Within r²SCAN, HfIn<sub>2</sub> in Cmcm is found to have an absorptive part ε<sub>2</sub> of the interband dielectric function averaged from 800 to 2500 nm of 34.

Cu<sub>3</sub>ScZn<sub>2</sub> in P6<sub>3</sub>/mmc was studied in r²SCAN, where its absorptive part ε<sub>2</sub> of the interband dielectric function averaged from 800 to 2500 nm equals 41.